Simulation summary

| Compound | System | Method | Remark | Distance from H to its nearest bonded neighbor at the lowest-energy domain-wall site [Å] | q$_{Bader}$(H) at the most stable domain-wall site [e] | Distance from H to its nearest bonded neighbour in the preferred domain [Å] | AIM charge of H (Bader partitioning) in the domain of lowest energy [e] |
|---|---|---|---|---|---|---|---|
| a proton bound to O at the 180° domain wall on (11-20) in R3c LiNbO3 | the Y wall, charge +1, defect at (0.25, 0.625, 0.875) of the non-polar parent's rhombohedral cell, one defect per 82 Å² of wall | r2SCAN+rVV10 | the defect changes its form as the wall passes | 0.99 | 0.62 | 0.98 | 0.59 |